Simulation summary

According to r2SCAN, a neutral H interstitial in Mg2CdZn2O5 (space group Cm) (30-atom cell, from the pure elements) has a formation energy of 0.39 eV. At the PBEsol level, a substitutional aluminum impurity at the silicon site in orthorhombic Ge7Si (space group Pmn2_1, no. 31) (1 of 4 replaced) shows a substitution energy of 0.20 eV. According to PBEsol, Ta3Nb3CN5 (space group P4mm) has a lattice constant a of 3.076 Å and a lattice constant c of 13.44 Å. At the PW91 level, a (110) thin film of rhodium aluminide (thickness: approx. 8 Å) shows a density of states within about 0.2 eV of the Fermi level of 0.424 states/eV per atom.